With r²SCAN shifted to the HSE06 gap with spin–orbit coupling, we obtain for rhombohedral lanthanum gold oxide (LaAuO₂) (R-3m) an E_onset (direct absorption, α = 1/μm) of 3.60 eV, a calculated blueshift of the absorption onset from the bandgap of 0.15 eV, an E_onset (direct absorption, α = 10/μm) of 3.87 eV, a direct absorption coefficient at 589 nm of 0.00 per μm and a theoretical maximum power conversion efficiency of a 0.5 μm thick solar cell from direct absorption of 0.8 %. Calculations on orthorhombic La₃N₂Br₃ (Cmcm) with r²SCAN+rVV10 yield an electric field gradient Vzz at N of -0.75 ×10²¹ V/m², a nitrogen electric field gradient (EFG) asymmetry parameter of 0.83, a N quadrupolar coupling magnitude of 0.371 MHz and a position of the highest-frequency peak in the nitrogen NQR spectrum of 0.355 MHz.